Simulation summary

1. 180° DW on (010) in o-Hf0.958Si0.042O2 (Pca21), tetragonal pattern carried through the wall, polar layers unshifted, one random solid-solution snapshot, N = 216 sites: r2SCAN+rVV10 average bond length of Hf in the domain interior 2.142 angstrom, average bond length of Si in the domain interior 1.847 angstrom, mean Hf bond length at the domain wall 2.175 angstrom
2. Sn2K (space group P63/mmc, No. 194), DFT-r2SCAN optimised crystal structure: r2SCAN + SOC + Boltzmann transport with a constant relaxation time (remark: the same calculation in r2SCAN missed its lab check on Hall coefficients for a constant mean free path) ordinary RH (B ∥ a, B → 0, 295 K) -0.143 ×10⁻¹⁰ m³/C, low-field ordinary RH (295 K, H ∥ c) -4.06 ×10⁻¹⁰ m³/C, direction-averaged initial slope dρ_H/dB of the ordinary Hall resistivity at 295 K (negative if electron-like) -1.45 ×10⁻¹⁰ m³/C
3. GaAs (F-43m) with Bi on 1.56% of the As sites (3.4×10²⁰ cm⁻³), periodic array of neutral dopants, at the undoped r2SCAN lattice, no spin-orbit coupling: LAK on r2SCAN geometries (remark: the same calculation in HSE06 missed its lab check) calculated change in the gap between the host-like VBM and CBM on doping -0.054 eV
4. alpha-aluminum oxide (space group R-3c, No. 167), vacancy–H defect pair (V_{Al}–H_{i}), charge 0, spin 1, about C1 symmetry, nucleus: O with 4 Al at 1.87 to 2.01 Å, 2.5 Å from the atom with the most spin: r2SCAN on HSE06 geometries (remark: the ground state is unsure; the sign means little, as η is near 1) e²qQ/h for ¹⁷O -0.92 MHz
5. a-In–Ga–Zn–O with cation ratio In:Ga:Zn = 3:1:1, O atom (bonded to 3 In and 1 Ga at 1.88 to 2.38 Å), defect-free, melt-quenched sample 1: LAK on r2SCAN geometries (remark: such values missed their lab check; a learned potential made the glass) ¹⁷O quadrupole coupling constant (C_Q) -2.05 MHz
6. rutile germania, substitutional N on the O site, charge 0, spin 1/2, about C2v symmetry, nucleus: Ge with 6 O at 1.88 to 1.91 Å, 4.35 Å from the atom with the most spin: HSE CQ(⁷³Ge) 13.9 MHz, EFG asymmetry (Vxx − Vyy)/Vzz 0.10, Voronoi spin population of the atom -0.001 electrons, p contribution to the site's PAW-sphere spin magnetisation -0.001 electrons
7. isolated Be⁰–Ca⁰ atom pair, most stable electronic state found within the spin-unrestricted approach: scalar-relativistic r2SCAN total spin squared ⟨S²⟩ at an interatomic distance of 1.3 Å 2.13, total spin squared ⟨S²⟩ at an interatomic distance of 1.4 Å 2.18, total spin squared ⟨S²⟩ at an interatomic distance of 1.5 Å 2.21, total spin squared ⟨S²⟩ at an interatomic distance of 1.6 Å 2.20, total spin squared ⟨S²⟩ at an interatomic distance of 1.8 Å 2.15, total spin squared ⟨S²⟩ at an interatomic distance of 2 Å 2.12
8. HfO2:Al (tetragonal P42/nmc, 12.5 cat.% Al, compensating V_O at 3.12% of O sites, dopants sequentially filling adjacent cation planes ⊥ polar-phase c axis), variable-cell relaxation to zero stress, Hf28Al4O62 supercell: r2SCAN+rVV10 (remark: the tetragonal cell is distorted, and is tetragonal only on average) Al effective coordination number 4.5, average first-shell bond length of Al 1.823 angstrom, Hf effective coordination number 6.4, average first-shell bond length of Hf 2.120 angstrom, O effective coordination number 3.0, average first-shell bond length of O 2.068 angstrom
9. dissociation of YI2(OH) into YI(OH) and I in the gas phase: PBE0-D3(BJ)//ωB97X-D3(BJ) (remark: not checked against measurements) bond dissociation energy (BDE) at 0 K 3.88 eV
10. gaseous Hf(MeCp)⁻, triplet, anion of: (methylcyclopentadienyl)hafnium: ωB97X-D3(BJ) (remark: a ground state's spin is unsure; more diffuse functions might bind the anion more) zero-point energy 2.981 eV
11. gas-phase dissociative ionization e⁻ + 4-MeOC6H4NH2 → C6H6N⁺ (SMILES Nc1cc[c]cc1) + OCH3 + 2 e⁻, parent molecule: 4-methoxyaniline: B2GP-PLYP-D3(BJ)//ωB97X-D3(BJ) (remark: this method's mean absolute error is over its lab check's limit) thermochemical threshold at 0 K 11.95 eV
12. InF3 + HCl → InClF2 + HF (gas-phase protonolysis): ωB97X-D3(BJ) distance between the newly bonded In and Cl atoms in the first product 2.27 angstrom, Mayer bond order between the newly bonded In and Cl atoms in the first product 1.09, q_Hirshfeld(In) in product 1 0.87 e, H-F distance (new bond, second product) 0.93 angstrom, Mayer bond order of the new H-F bond in the second product 0.97
13. Y_Hf–V_O pair at the 180° (010) DW in polar o-phase Hf0.5Zr0.5O2 (Pca2_1), tetragonal distortion pattern retained, polar layers in registry, alternating cation planes along [001], q = +1, defect pair at fractional coordinates (0, 0, 0) and (0.25, -0.25, 0.25) of the nonpolar parent, 3-coordinate O site, 53 Å² of wall per pair: HSE06 on r2SCAN+rVV10 geometries (remark: not checked against measurements; the wall slides freely from some places; the wall is held partway through a step, so it depends on the defects' spacing; uncorrected for its images' field, which can attract the wall) defect binding energy at the domain wall, where positive values favor binding 0.423 eV
14. cleavage of surface-bound SiCl into chlorine and silicon adatoms on the Si-terminated (111) face of TiSi2 in the C54 structure: rev-vdW-DF2 (remark: this method missed its lab check) ETS − EIS, with the adsorbed reactant as initial state 0.44 eV
15. wurtzite gallium nitride, Al–F defect pair (Al_{Ga}–F_{i}), charge +1, Cs symmetry, local vibrational mode: the 4th highest of 7, mostly of atoms other than the defect's F and Al, in a phonon gap: r²SCAN (remark: its lab check passed, but had no case like this) harmonic vibrational wavenumber 513 1/cm
16. tricarbonyl(1,3-cyclohexadiene)ruthenium adsorbed on diamond(100)-(2×1), with one H on each dimer atom, not dissociated, surface concentration 0.99E14 cm-2: r2SCAN+rVV10 net atoms-in-molecules (Bader) charge on the adsorbate -0.02 e, vacuum level shift ΔE_vac due to adsorption 0.07 eV